Computed values

Formula & Space group & Functional & Remark & Alloy formation enthalpy from the P4/nmm parent compounds AgPbTeF and LiPbTeF [meV per atom] \\
\hline
Pb$_{2}$AgLiTe$_{2}$F$_{2}$ & P$\bar{4}$m2, #115 & vdW-DF-cx & doubtful: it includes the strain energy of another functional's geometry & -0.501 \\
Pb$_{4}$AgLi$_{3}$Te$_{4}$F$_{4}$ & I$\bar{4}$2m, #121 & HSE06 hybrid DFT & - & -3.542 \\